Calculated properties

r2SCAN predicts that ordered ZnSe0.2S0.8 (I-4m2) has a m_e* of 0.19 mₑ. HSE06 with spin-orbit coupling where it matters, over all directions predicts that Y6WO12 (R-3) has a m_e* of 15.78 mₑ. HSE06 with spin-orbit coupling where it matters, over all directions predicts that GaNd3O6 (Cmc2_1) (remark: without spin-orbit coupling) has a m_e* of 0.48 mₑ. r2SCAN, without spin-orbit coupling, over all directions gives wurtzite-derived WZn3N4 a m_e* of 1.20 mₑ.